First-principles data

Formula; Symmetry; System; Functional; Remark; Result
hexagonal La3HfBi5; P63/mcm, hexagonal; (11-20) surface plane, outermost layer La, subsurface Bi, 2 La, 2 Bi and Hf2Bi4; r²SCAN+rVV10; -; surface formation energy 0.90 J m⁻²
triclinic C9H7NaO7; P-1, triclinic; (010) surface plane, outermost layer H, subsurface O, from the bulk band edges; r²SCAN+rVV10; -; electron affinity (EA) 2.57 eV
monoclinic HfZrO4; Pc, monoclinic; vacancy–Y complex (V_O–Y_Zr), ordered mixed crystal; HSE06 hybrid DFT; -; "complex binding energy (positive means attraction) for (Y_Zr-V_O) (q = +2) from Y_Zr (q = 0) + V_O (q = +2) 0.48 eV; complex binding energy (positive means attraction) for (Y_Zr-V_O) (q = +1) from Y_Zr (q = -1) + V_O (q = +2) 0.64 eV; complex binding energy (positive means attraction) for (Y_Zr-V_O) (q = 0) from Y_Zr (q = -1) + V_O (q = +1) 0.50 eV; complex binding energy (positive means attraction) for (Y_Zr-V_O) (q = -1) from Y_Zr (q = -1) + V_O (q = 0) -0.04 eV; complex binding energy (positive means attraction) for (Y_Zr-V_O) (q = -3) from Y_Zr (q = -1) + V_O (q = -2) -0.23 eV"
cubic FeGe2; Fm-3m, cubic; (110) surface plane, outermost layer FeGe2, subsurface FeGe2; r2SCAN meta-GGA; -; scalar surface stress ½ Tr f (positive if tensile) 2.0 N/m
orthorhombic Zn2AlO2N; Cmc21, orthorhombic; substitutional Mg on the Al site (Mg_Al); r²SCAN with HSE06 band edges; further charges may be stable; emission bandwidth at 300 K for electron capture by a center of charge 0 0.52 eV
3C-Ag; -; isolated Fe impurity; r2SCAN meta-GGA; it replaces Ag; "enthalpy of dissolution of the solute from its elemental form 1.25 eV; enthalpy of solution at saturation 1.25 eV; ΔV -3.4 Å³ per solute atom; μ_solute 3.2 μ_B"
monoclinic Ba4InIr3O12; C2/m, monoclinic; (110) surface plane, outermost layer half a layer of In, subsurface Ba, O, 2 O, BaO and 2 O; r2SCAN meta-GGA; -; surface formation energy 0.82 J m⁻²
β-Ga2O3; -; C–Al complex (C_O–Al_Ga); PBE0; "Al_Ga–C_O(+4) has rearranged away from the named sites; Al_Ga–C_O(+2) has rearranged away from the named sites; the host may rearrange around Al_Ga–C_O(+2)"; (4+/2+) level relative to the valence band maximum 2.70 eV
triclinic CuV2O6; P-1, triclinic; vacancy-mediated Cu self-diffusion, ion charge: 2, path: the easiest; r²SCAN on a learned potential's paths; -; migration energy barrier 0.86 eV
orthorhombic Ba3In4Sn4; Immm, orthorhombic; (001) surface plane, outermost layer Sn, subsurface 2 In; r2SCAN meta-GGA; -; work function φ 4.36 eV
α-Al2O3; R-3c; Cl on O's site next to F on O's site; HSE06 hybrid DFT; -; "complex binding energy (positive means attraction) for Fermi level in the middle of the gap -0.18 eV; complex binding energy (positive means attraction) for neutral pair from neutral constituents 2.36 eV"
Y2PtS; Cmcm; (021) surface, ending in Y over Pt; r2SCAN meta-GGA; -; outward displacement of the outermost Y atoms relative to the slab centre -0.33 Å